Computed values

Formula & Symmetry & System & Method & Ionization energy [eV] \\
\hline
LaMnSbO(101) surface & P4/nmm & Sb termination above MnO, from the bulk band edges & DFT (r2SCAN) & 4.58 \\
Ru2HfSi(111) surface & Fm-3m & a half-occupied layer of Ru termination above Hf, from the bulk band edges & hybrid DFT (HSE06) & 3.38 \\